Simulation summary

At the DFT-r2SCAN level, Na3LiFe4O12 [R3, #146] shows a ΔEf of -1.51 eV per atom.
According to r2SCAN+rVV10, Te2Se [P63mc, #186] has a ΔEf of 0.04 eV per atom.
According to DFT-r2SCAN, MoB2O6 [P1, #1] has a ΔEf of -2.29 eV per atom.
At the DFT-r2SCAN level, Os2Sb [P21/m, #11] (treated as non-magnetic) shows a ΔEf of 0.29 eV per atom.
At the DFT-PBEsol level, Co2ZnAl [Fm-3m, #225] shows a ΔEf of -0.31 eV per atom.
According to DFT-r2SCAN, AlZr3N5 [P-6m2] has a ΔEf of -1.47 eV per atom.
At the DFT-PBEsol level, Ca3Fe2B4C4AsP [Aea2, #41] shows a ΔEf of -0.48 eV per atom.
At the r2SCAN+U+rVV10 level, CoSnWO6 [P-1] shows a ΔEf of -1.96 eV per atom.
According to DFT-r2SCAN, V3C2 [Cmcm, #63] has a ΔEf of -0.59 eV per atom.
At the r2SCAN+rVV10 level, Fe2P-type dimanganese phosphide shows a ΔEf of -0.57 eV per atom.
At the DFT-r2SCAN level, MgBe8P6 [P2/c] shows a ΔEf of -0.40 eV per atom.
According to DFT-r2SCAN, Zr3O [P63/mcm, #193] has a ΔEf of -1.44 eV per atom.
At the DFT-r2SCAN level, CaMn2GeN4 [P1] shows a ΔEf of -0.63 eV per atom.
According to DFT-r2SCAN, Mn2TiO6 [Pmn21] has a ΔEf of -2.41 eV per atom.
According to DFT-r2SCAN, Mg3Ga2O4 [P21/m, #11] has a ΔEf of -2.32 eV per atom.
According to r2SCAN+rVV10, YC [I-42d] has a ΔEf of -0.36 eV per atom.
According to DFT-r2SCAN, RuCu [P2/m, #10] (treated as non-magnetic) has a ΔEf of 0.05 eV per atom.
According to DFT-r2SCAN, Ga2SiO3 [P1, #1] has a ΔEf of -2.03 eV per atom.
At the DFT-HSE06 level, Al2GeO5 [Pmmn] shows a ΔEf of -2.59 eV per atom.
According to DFT-r2SCAN, Pd2O3 (palladium sesquioxide) [Cmce, #64] has a ΔEf of -0.46 eV per atom.
According to DFT-r2SCAN, BaLa3As3S [P42/mcm, #132] has a ΔEf of -1.95 eV per atom.
At the DFT-PBEsol level, Hf2Co2H [Cmce, #64] shows a ΔEf of -0.40 eV per atom.
According to r2SCAN+rVV10, AgInAsO5 [C2/m, #12] has a ΔEf of -1.17 eV per atom.
According to r2SCAN+rVV10, PbSe2 [Pa-3] has a ΔEf of -0.38 eV per atom.
At the r2SCAN+U level, AuCrTiMoO6 [P1, #1] shows a ΔEf of -2.04 eV per atom.
According to DFT-r2SCAN, GaTa3N6 [Cm] has a ΔEf of -0.98 eV per atom.
According to DFT-r2SCAN, Cu3TaO4 [C2/c, #15] has a ΔEf of -1.51 eV per atom.
At the DFT-r2SCAN level, Sr2Zn2(SO4)3S [P-1, #2] (treated as non-magnetic) shows a ΔEf of -1.96 eV per atom.
At the DFT-r2SCAN level, Sr2AlIrS5 [Cmcm, #63] shows a ΔEf of -1.44 eV per atom.
According to DFT-r2SCAN, Sc2AlN3 [Pmn21, #31] has a ΔEf of -1.94 eV per atom.
At the DFT-r2SCAN level, BaTa5Ni3 [R-3m] shows a ΔEf of 0.38 eV per atom.
According to DFT-r2SCAN, RbPaN2 [R-3m, #166] has a ΔEf of -1.36 eV per atom.